Simulation summary

According to HSE06 at r2SCAN's lattice, C substituting for O in monoclinic zirconium(IV) oxide (P2_1/c, #14) (charge state +3, 3-fold coordinated O site, C1 symmetry) has a mean distance from C to 2 O neighbours (for the defect's C) of 1.379 Å.
According to RPBE at r2SCAN's lattice, the C–Nb complex (C_O–Nb_Hf) in baddeleyite-type hafnium(IV) oxide (charge state +3, 3-fold coordinated O site, C1 symmetry) (remark: the structure may be metastable in r2SCAN) has a mean distance from C to 2 O neighbours (for the defect's C) of 1.503 Å.
At the r2SCAN level, C on O's site next to Ge on In's site in bixbyite In2O3 (Ia-3) (charge +3, C1 symmetry) shows a mean distance from C to 2 O neighbours (for the defect's C) of 1.286 Å and a net spin moment of 0 μB.
According to RPBE at r2SCAN's lattice, C on Si's site next to interstitial Li in α-quartz SiO2 (P3221) (charge 0, C1 symmetry) has a mean distance from C to 2 O neighbours (for the defect's C) of 1.356 Å.